First-principles data

Ag3Al5 intermetallic (P-6m2, hexagonal) | EAM (force field) | shear modulus (Hill average): 29.15 GPa | Young's modulus (Hill average): 79.78 GPa | elastic constant C11: 158.0 GPa | elastic constant C12: 88.84 GPa | elastic constant C13: 65.39 GPa | elastic constant C33: 156.4 GPa